formula & system & functional & remark & result \\
\hline
amorphous indium-gallium-zinc-oxygen (14.3 at.% In, 14.3 at.% Ga, 14.3 at.% Zn and 57.1 at.% O) & Ga-site C, mean over sites, Fermi level at the valence band's top, against graphite and α-Ga & r2SCAN & the same calculation in HSE06 failed its lab check; a learned potential made the glass; only 1 of 6 sites gave a value & formation energy of the 0 charge state 3.24 eV \\
amorphous aluminum-nitrogen (50 at.% Al and 50 at.% N) & K interstitial, site-averaged, E$_F$ at the VBM, referenced to bcc K & r2SCAN & the same calculation in HSE06 failed its lab check in oxides; a learned potential made the glass & formation energy of the +1 charge state 1.37 eV; formation energy of the 0 charge state 3.66 eV \\
amorphous lanthanum-oxygen (40 at.% La and 60 at.% O) & Ag interstitial, Δμ_Ag = 0 (fcc Ag), ε$_F$ = ε$_{VBM}$, site-averaged & r2SCAN & the same calculation in HSE06 failed its lab check; a learned potential made the glass & formation energy of the +3 charge state -1.16 eV; formation energy of the +2 charge state -0.59 eV; formation energy of the +1 charge state -0.30 eV; formation energy of the 0 charge state 2.20 eV; formation energy of the -1 charge state 4.25 eV \\
amorphous Ga2O3 & La on Ga's site, mean over sites, Fermi level at the valence band's top, against double hcp La and α-Ga & r2SCAN & the same calculation in HSE06 failed its lab check; a learned potential made the glass & formation energy of the +1 charge state -3.78 eV; formation energy of the 0 charge state -3.56 eV \\
amorphous silicon-nitrogen-oxygen (36.4 at.% Si, 18.2 at.% N and 45.5 at.% O) & O-site Br, averaged over sites, E$_F$ = E$_{VBM}$, μ referenced to solid Br$_2$ and molecular O$_2$ & r2SCAN & the same calculation in HSE06 failed its lab check in oxides; a learned potential made the glass & formation energy of the +1 charge state 4.10 eV; formation energy of the 0 charge state 6.14 eV; formation energy of the -1 charge state 7.69 eV \\
amorphous HfO2 & P on O's site, mean over sites, Fermi level at the valence band's top, against black P and O2 molecules & r2SCAN & the same calculation in HSE06 failed its lab check; a learned potential made the glass & formation energy of the +1 charge state 4.04 eV; formation energy of the 0 charge state 7.26 eV; formation energy of the -1 charge state 9.46 eV \\
amorphous aluminum-hafnium-oxygen (25 at.% Al, 12.5 at.% Hf and 62.5 at.% O) & Al-site Ce, averaged over sites, Fermi level at the valence band maximum, both Ce and Al referenced to their fcc phases & r2SCAN & the same calculation in HSE06 failed its lab check; a learned potential made the glass; a lower structure may be missing & formation energy of the 0 charge state 0.47 eV; formation energy of the -1 charge state 4.55 eV \\
amorphous HfSiO4 & interstitial Cu, mean over sites, Fermi level at the valence band's top, against fcc Cu & r2SCAN & the same calculation in HSE06 failed its lab check; a learned potential made the glass & formation energy of the +3 charge state -1.55 eV; formation energy of the +2 charge state -2.02 eV; formation energy of the +1 charge state -1.31 eV; formation energy of the 0 charge state 2.71 eV; formation energy of the -1 charge state 5.83 eV \\
amorphous tungsten-oxygen (25 at.% W and 75 at.% O) & W-site Zr, site average, Fermi energy at the valence-band edge, reference phases ω-Zr and bcc W & r2SCAN & the same calculation in HSE06 failed its lab check; a learned potential made the glass & formation energy of the 0 charge state -0.61 eV; formation energy of the -1 charge state 0.85 eV; formation energy of the -2 charge state 1.76 eV; formation energy of the -3 charge state 4.48 eV \\
amorphous lanthanum-hafnium-oxygen (18.2 at.% La, 18.2 at.% Hf and 63.6 at.% O) & F interstitial, site-averaged, E$_F$ at the VBM, chemical potential referenced to molecular F$_2$ & r2SCAN & the same calculation in HSE06 failed its lab check; a learned potential made the glass & formation energy of the 0 charge state -2.29 eV; formation energy of the -1 charge state -2.04 eV \\
amorphous LaAlO3 & interstitial F, mean over sites, Fermi level at the valence band's top, against F2 molecules & HSE06 & this method failed its lab check; a learned potential made the glass & formation energy of the -1 charge state -0.93 eV \\
amorphous aluminum-nitrogen-oxygen (42.9 at.% Al, 14.3 at.% N and 42.9 at.% O) & Na interstitial, site-averaged, E$_F$ at the VBM, referenced to bcc Na & r2SCAN & the same calculation in HSE06 failed its lab check in oxides; a learned potential made the glass & formation energy of the +1 charge state -2.13 eV; formation energy of the 0 charge state 1.53 eV \\
amorphous aluminum-oxygen (40 at.% Al and 60 at.% O) & Al-site Ga, mean over sites, Fermi level at the valence band's top, against α-Ga and fcc Al & r2SCAN & the same calculation in HSE06 failed its lab check; a learned potential made the glass & formation energy of the +1 charge state 3.27 eV; formation energy of the 0 charge state 3.10 eV; formation energy of the -1 charge state 7.76 eV; formation energy of the -2 charge state 11.11 eV \\
amorphous silicon-nitrogen-oxygen (40 at.% Si, 40 at.% N and 20 at.% O) & Si-site Re, averaged over sites, E$_F$ = E$_{VBM}$, μ_Re from hcp Re and μ_Si from elemental Si & r2SCAN & the same calculation in HSE06 failed its lab check in oxides; a learned potential made the glass & formation energy of the +2 charge state 4.81 eV; formation energy of the +1 charge state 4.53 eV; formation energy of the 0 charge state 5.31 eV; formation energy of the -1 charge state 7.34 eV \\
amorphous tantalum-oxygen (28.6 at.% Ta and 71.4 at.% O) & Ta-site Re, site-averaged, E$_F$ at VBM, referenced to hcp Re and bcc Ta & r2SCAN & the same calculation in HSE06 failed its lab check; a learned potential made the glass & formation energy of the +2 charge state 1.64 eV; formation energy of the +1 charge state 3.49 eV; formation energy of the 0 charge state 5.78 eV; formation energy of the -1 charge state 8.73 eV; formation energy of the -2 charge state 12.26 eV \\
amorphous silicon-oxygen (33.3 at.% Si and 66.7 at.% O) & Si-site Mn, site-averaged, E$_F$ at the VBM, referenced to δ-Mn and elemental Si & r2SCAN & the same calculation in HSE06 failed its lab check; a learned potential made the glass & formation energy of the +1 charge state 3.88 eV; formation energy of the 0 charge state 4.85 eV; formation energy of the -1 charge state 7.91 eV; formation energy of the -2 charge state 13.32 eV \\
amorphous indium-oxygen (40 at.% In and 60 at.% O) & Ni interstitial, Δμ_Ni = 0 (fcc Ni), ε$_F$ = ε$_{VBM}$, site-averaged & r2SCAN & the same calculation in HSE06 failed its lab check; a learned potential made the glass; only 1 of 6 sites gave a value & formation energy of the 0 charge state 0.94 eV \\
amorphous zirconium-oxygen (33.3 at.% Zr and 66.7 at.% O) & N interstitial, site-averaged, E$_F$ at the VBM, chemical potential referenced to molecular N$_2$ & r2SCAN & the same calculation in HSE06 failed its lab check; a learned potential made the glass & formation energy of the +1 charge state 1.84 eV; formation energy of the 0 charge state 3.49 eV; formation energy of the -1 charge state 5.23 eV; formation energy of the -2 charge state 7.93 eV; formation energy of the -3 charge state 9.70 eV \\
amorphous TeO2 & interstitial O, mean over sites, Fermi level at the valence band's top, against O2 molecules & HSE06 & this method failed its lab check; a learned potential made the glass & formation energy of the 0 charge state 0.22 eV; formation energy of the -1 charge state 2.38 eV; formation energy of the -2 charge state 3.39 eV \\
amorphous zirconium-aluminum-oxygen (18.2 at.% Zr, 18.2 at.% Al and 63.6 at.% O) & O-site Cl, site-averaged, E$_F$ at the VBM, chemical potentials referenced to molecular Cl$_2$ and O$_2$ & r2SCAN & the same calculation in HSE06 failed its lab check; a learned potential made the glass & formation energy of the +1 charge state 0.95 eV; formation energy of the 0 charge state 4.49 eV; formation energy of the -1 charge state 8.11 eV \\
amorphous titanium-oxygen (33.3 at.% Ti and 66.7 at.% O) & Ti-site Tl, site-averaged, E$_F$ at the VBM, relative to hcp Tl and ω-Ti & r2SCAN & the same calculation in HSE06 failed its lab check; a learned potential made the glass & formation energy of the 0 charge state 9.21 eV; formation energy of the -1 charge state 9.73 eV; formation energy of the -2 charge state 12.22 eV; formation energy of the -3 charge state 13.83 eV \\
amorphous Sc2O3 & Si on Sc's site, mean over sites, Fermi level at the valence band's top, against Si and hcp Sc & r2SCAN & the same calculation in HSE06 failed its lab check; a learned potential made the glass & formation energy of the +1 charge state -0.04 eV; formation energy of the 0 charge state 3.96 eV; formation energy of the -1 charge state 7.74 eV \\
a-Si$_3$N$_4$ & Cl interstitial, site-averaged, E$_F$ at the VBM, chemical potential referenced to molecular Cl$_2$ & r2SCAN & the same calculation in HSE06 failed its lab check in oxides; a learned potential made the glass & formation energy of the +1 charge state 0.71 eV; formation energy of the 0 charge state 1.29 eV; formation energy of the -1 charge state 1.72 eV \\
amorphous zirconium-silicon-oxygen (16.7 at.% Zr, 16.7 at.% Si and 66.7 at.% O) & O-site Cl, site-averaged, E$_F$ at the VBM, chemical potentials referenced to molecular Cl$_2$ and O$_2$ & r2SCAN & the same calculation in HSE06 failed its lab check; a learned potential made the glass & formation energy of the +1 charge state 0.40 eV; formation energy of the 0 charge state 4.30 eV; formation energy of the -1 charge state 7.51 eV \\